| Crystal | Case | Method | Remark | Result |
|---|---|---|---|---|
| bare Ru(0001) slab | reaction Ru(tmm)(CO)3 → Ru(tmm)(CO)2* + CO* (Ru(tmm)(CO)3 = tricarbonyl(trimethylenemethane)ruthenium), 1.01 nm² supercell | r2SCAN+rVV10 | this method missed its lab check on barriers; an unconfirmed saddle; the adsorbed molecule has a nearly broken bond | activation barrier (from the adsorbed state) 0.23 eV |
| (0001) surface of β-Si3N4 with 6.0 NH2 nm⁻² and 6.0 NH nm⁻² | etch step (*N)2(*NH)SiF + H2O(g) → (*N)2SiF(OH)···*NH2 (H2O adding across the Si-N back bond (to *NH)), 1.50 nm² surface cell | RPBE//r2SCAN+rVV10 | r2SCAN+rVV10 missed its lab check on barriers | activation barrier (from the adsorbed state) 2.11 eV; transition-state energy (relative to the separated reactants) 1.96 eV; reverse barrier 0.72 eV |
| hydrogen-terminated Si(001)-2×1 surface with SB steps in the rebonded configuration | reaction AsH3(g) + H* → AsH2* + H2(g) (exchange with a surface group; the two bonds swap partners) at a surface Si atom that is rebonded to a step, 4.73 nm² surface cell | rev-vdW-DF2//r2SCAN+rVV10 | not checked against measurements; a lower path may exist | activation barrier (from the adsorbed state) 1.94 eV; transition-state energy (relative to the separated reactants) 1.70 eV; reverse barrier (from the adsorbed products) 2.18 eV; overall barrier (largest rise from any state to a later one, desorption included) 1.94 eV |
| hydroxylated (0001) surface of α-quartz SiO2 with 9.7 geminal Si-OH groups per nm² | etch step (*O)2SiF(OH) + HF(g) → (*O)2SiF2 + H2O(g) (HF replacing OH), 1.44 nm² surface cell | HSE06-D3(BJ)//r2SCAN+rVV10 | r2SCAN+rVV10 missed its lab check on barriers | activation barrier (from the adsorbed state) 1.12 eV; transition-state energy (relative to the separated reactants) 0.60 eV; reverse barrier (from the adsorbed products) 0.71 eV |
| OH-covered a-InGaZnO4 with 6.9 OH sites per nm² | reaction O-H* + SiCl4 → O-SiCl3* + HCl (first ligand exchange), 1.16 nm² supercell | rev-vdW-DF2//r2SCAN+rVV10 | r2SCAN+rVV10 missed its lab check on barriers; a higher saddle may lie on the way; one patch of a glass that a learned potential made | activation barrier (from the adsorbed state) 0.38 eV; transition-state energy (relative to the separated reactants) -0.54 eV; reverse barrier (from the adsorbed products) 0.56 eV; overall barrier (largest rise from any state to a later one, desorption included) 0.38 eV |
| Si0.5Ge0.5(100) 2×1 with a single H bonded to each dimer atom | etch step (*Ge)2(*GeH)SiH + HF(g) → (*Ge)2SiHF + *GeH2 (HF breaking the Si-Ge dimer bond), Si site with initial d(Si–H) = 1.49 Å and d(Si–Ge) = 2.38, 2.39, 2.44 Å, 1.22 nm² supercell | HSE06-D3(BJ)//r2SCAN+rVV10 | r2SCAN+rVV10 missed its lab check on barriers; one random arrangement of the alloy | activation barrier (from the adsorbed state) 1.54 eV; transition-state energy (relative to the separated reactants) 1.36 eV; reverse barrier 2.35 eV; overall barrier (largest rise from any state to a later one) 1.54 eV |
| hydroxylated HfO2 (monoclinic) (-111), 2.3 terminal + 2.3 bridging OH/nm^2 | reaction O-H* + (O)2Hf(C5H5)(NMe2)* → (O)3Hf(C5H5)* + HNMe2 (later ligand exchange; following O-H* + HfCp(NMe2)3 → O-Hf(C5H5)(NMe2)2* + HNMe2 and then O-H* + O-Hf(C5H5)(NMe2)2* → (O)2Hf(C5H5)(NMe2)* + HNMe2; the grafted Hf is bonded to three O of the surface), 1.31 nm² surface cell | rev-vdW-DF2//r2SCAN+rVV10 | r2SCAN+rVV10 missed its lab check on barriers | activation barrier 1.31 eV; reverse barrier (from the adsorbed products) 1.28 eV; overall barrier (largest rise from any state to a later one, desorption included) 1.31 eV |
| amorphous TiO2 with 4.1 OH per 100 Å² of surface | reaction Mo(cht)(CO)3 → Mo(cht)(CO)2* + CO (Mo(cht)(CO)3 = tricarbonyl(cycloheptatriene)molybdenum), 1.46 nm² supercell | rev-vdW-DF2//r2SCAN+rVV10 | r2SCAN+rVV10 missed its lab check on barriers; one patch of a glass that a learned potential made | activation barrier (from the adsorbed state) 1.63 eV; transition-state energy (relative to the separated reactants) 0.74 eV |
| HfF4 (100) with one HfF4 unit added | ligand transfer F* + Hhfac → hfac* + HF, which hands hfac to the added Hf atom (originally bonded to 6 F), 1.52 nm² surface cell | ωB97M-V//r2SCAN+rVV10 | r2SCAN+rVV10 missed its lab check on barriers; a lower path may exist | activation barrier (from the adsorbed state) 0.77 eV; transition-state energy (relative to the separated reactants) -0.49 eV; reverse barrier (from the adsorbed products) 0.35 eV |
| a-Si4O5N2 | reaction Si-N + NH3 → Si-NH2 + H-N of one molecule with one Si-N bond, N bound to 3 Si is displaced from Si with 1 O and 3 N ligands, at a single representative 1.71 Å bond forming Si–N–Si angles of 113° and 119° | r2SCAN+rVV10 | barely checked against measurements; a learned potential made the glass; other bonds change too; probably about 0.2 eV too low, to judge by coupled cluster on molecules; includes the molecule's move from another atom, where it may react more easily; the attacked bond doesn't fully break | activation barrier (from the molecule's lowest state beside the bond) 2.56 eV |
| amorphous Ta2O5 with 4.7 OH per 100 Å² of surface | reaction O-H* + Hf(MeCp)2Me(OMe) → O-Hf(MeCp)2(OMe)* + CH4 (Hf(MeCp)2Me(OMe) = methoxo(methyl)bis(methylcyclopentadienyl)hafnium), 1.27 nm² supercell | rev-vdW-DF2//r2SCAN+rVV10 | r2SCAN+rVV10 missed its lab check on barriers; one patch of a glass that a learned potential made; the adsorbed molecule has a nearly broken bond; the slab has a lower form | activation barrier (from the adsorbed state) 0.53 eV |
| clean amorphous Al2O3 surface | etch step HF(g) → F (on 1 Al) + H (on 1 O) (HF splitting its H-F bond, starting over Al and O), 1.11 nm² surface cell | r2SCAN+rVV10 | not checked against measurements; no saddle was found; one patch of a glass that a learned potential made; the barrier from the intact adsorbed state is unknown | activation barrier (from the start of the path) 0.00 eV |
| bare Mo(110) slab | reaction C6H6N* + H2O → aniline + OH* at a full inhibitor layer of aniline (bound by aniline → C6H6N* + ½ H2; 2.6 per nm²), 1.54 nm² supercell | optB88-vdW//r2SCAN+rVV10 | r2SCAN+rVV10 missed its lab check on layers' densities and losses | activation barrier (from the adsorbed state) 1.35 eV; transition-state energy (relative to the separated reactants) 1.07 eV; reaction energy (from the separated reactants to the adsorbed products) 0.59 eV; reaction energy (from the separated reactants to the separated products) 1.59 eV; reaction energy (from the separated reactants to the separated products, with the surface annealed) 1.01 eV; desorption energy of the gaseous product 1.01 eV |
| bare Pt(111) slab | reaction AcOH → OAc* + H* (by O-H scission; AcOH = acetic acid), 1.07 nm² supercell | rev-vdW-DF2//r2SCAN+rVV10 | r2SCAN+rVV10 missed its lab check on barriers; its electronic state is in doubt | activation barrier (from the adsorbed state) 0.60 eV; transition-state energy (relative to the separated reactants) -0.05 eV |
| clean Ge(001)-2×1, strained by −3.0% in its plane | reaction Ge2H6(g) → GeH3* + GeH3* (dissociative adsorption; the two halves go to facing atoms of two dimer rows) at whichever two nearby dimer atoms give the lowest path (bare Ge and bare Ge), 2.41 nm² cell | rev-vdW-DF2//r2SCAN+rVV10 | r2SCAN+rVV10 missed its lab check on barriers | activation barrier (from the adsorbed state) 0.65 eV; transition-state energy (relative to the separated reactants) 0.16 eV; reverse barrier 1.31 eV; overall barrier (largest rise from any state to a later one) 0.65 eV |